First-principles data

- orthorhombic Pd2Pt3Ti (Cmmm, no. 65): DFT (r2SCAN) mean Bader charge (Ti) 1.69 e, mean Bader charge (Pd) -0.11 e, mean Bader charge (Pt) -0.49 e
- cubic CaEuFeNbO6 (F-43m, no. 216): r2SCAN+U calculated whole band gap of the insulating spin 3.38 eV
- tetragonal Bi2O6Ra3 (I4/mmm, no. 139): DFT (r2SCAN) mean Bader charge (Ra) 1.59 e, mean Bader charge (Bi) 1.72 e, mean Bader charge (O) -1.37 e
- tetragonal NNpTe (P4/nmm, no. 129): r2SCAN+rVV10 volume 19.5 Å³/atom
- rhombohedral BNaO2 (R-3c, no. 167): DFT (r2SCAN) field gradient Vzz (Na) 0.52 ×10²¹ V/m², field gradient's asymmetry (Na) 0.08, quadrupole coupling size (Na) 1.31 MHz, highest NQR line (Na) 0.654 MHz, field gradient Vzz (B) 2.43 ×10²¹ V/m², field gradient's asymmetry (B) 0.79
- Mn4CrF10 (R-3m): r2SCAN+U formation energy -2.84 eV/atom
- monoclinic CLi4O4 (Cm, no. 8): r2SCAN shifted to the HSE06 gap refractive index at long wavelengths 1.55, electronic permittivity 2.39, refractive index at 589 nm 1.56, birefringence at long wavelengths 0.126, birefringence at 589 nm 0.132, Abbe number 57
- rhombohedral K3O3PS (R3c, no. 161): DFT (r2SCAN) hole mass (in the ab plane) 33 m_e, hole mass (along c) 18 m_e
- triclinic Al2Ga3Zn3 (P-1, no. 2): DFT (r2SCAN) interband ε2 (3 eV) 9.3, interband ε2 (5 eV) 1.6
- rhombohedral IrLaNi2 (R3m, no. 160): DFT (r2SCAN) electrons per atom (filled shells, Ir 5d) 8.0, band centre from the Fermi level (filled shells, Ir 5d) -3.24 eV
- MnCrF5 (C2/c): r2SCAN+U other spins edge below the valence band top 2.67 eV, other spins edge above the conduction band bottom 1.26 eV
- PbMn2I6 (C2/m): r2SCAN+U+rVV10 hole density of states mass 2.4 m_e, effective density of valence states at 300 K 9.1e+19 per cm³, distance to the next valence band of its spin 0.00 eV
- hexagonal Al3C3Ho (P63/mmc, no. 194): DFT (r2SCAN) hole mass (in the ab plane) 1.0 m_e, hole mass (along c) 0.15 m_e
- Ta2V3B2 (C2/m): DFT (r2SCAN) states at Fermi level with spin-orbit coupling 0.66 per eV per atom, cohesive energy with spin-orbit coupling 6.44 eV/atom
- orthorhombic FeIr2Si (Cmcm, no. 63): DFT (r2SCAN) magnetic moment 0.98 μB/atom
- orthorhombic As2OSeSr5 (Cmc21, no. 36): r2SCAN+rVV10 electrons per atom (filled shells, As 4s) 1.8, band centre from the valence band top (filled shells, As 4s) -9.18 eV, electrons per atom (filled shells, As 4p) 5.0, band centre from the valence band top (filled shells, As 4p) -1.09 eV, electrons per atom (filled shells, O 2p) 5.4, band centre from the valence band top (filled shells, O 2p) -3.06 eV
- tetragonal LaNi2Sn2 (P4/nmm, no. 129): DFT (r2SCAN) plasma frequency 4.31 eV, rms Fermi velocity 4.82 ×10⁵ m/s, resistivity times mean free path 13.4 ×10⁻¹⁶ Ω m², lowest plasma frequency 3.74 eV, highest plasma frequency 4.57 eV, resistivity times mean free path along best axis 11.7 ×10⁻¹⁶ Ω m²
- monoclinic C6H7N3 (P21/c, no. 14): r2SCAN+rVV10 mean Bader charge (C) 0.56 e, mean Bader charge (H) 0.08 e, mean Bader charge (N) -1.31 e
- orthorhombic GaRh3Zn2 (Cmmm, no. 65): DFT (r2SCAN) field gradient Vzz (Ga) -0.47 ×10²¹ V/m², field gradient's asymmetry (Ga) 0.19, quadrupole coupling size (Ga) 1.93 MHz, highest NQR line (Ga) 0.973 MHz
- monoclinic K2O6Rb3Re (C2/m, no. 12): DFT (r2SCAN) field gradient Vzz (K) 4.24 ×10²¹ V/m², field gradient's asymmetry (K) 0.07, quadrupole coupling size (K) 6.18 MHz, highest NQR line (K) 3.09 MHz, field gradient Vzz (Re) 0.50 ×10²¹ V/m², field gradient's asymmetry (Re) 0.30
- tetragonal Al5CrY (P4/mmm, no. 123): DFT (r2SCAN) resistivity times mean free path along worst axis 16.9 ×10⁻¹⁶ Ω m², spin polarisation of current -29 %
- orthorhombic Ca2GeIn (Amm2, no. 38): DFT (r2SCAN) permittivity at 633 nm (ε1) 7.4, permittivity at 633 nm (ε2) 22
- orthorhombic B2Bi2O7Zn (Pba2, no. 32): r2SCAN shifted to the HSE06 gap refractive index at long wavelengths 2.04, electronic permittivity 4.16, refractive index at 589 nm 2.09, birefringence at long wavelengths 0.039, birefringence at 589 nm 0.043, Abbe number 29
- monoclinic KO12Th2V3 (C2/c, no. 15): DFT (r2SCAN) electron density of states mass 12 m_e, effective density of conduction states at 300 K 9.8e+20 per cm³, distance to the next conduction band 0.00 eV, hole mass 4.9 m_e, hole density of states mass 6.8 m_e, effective density of valence states at 300 K 4.5e+20 per cm³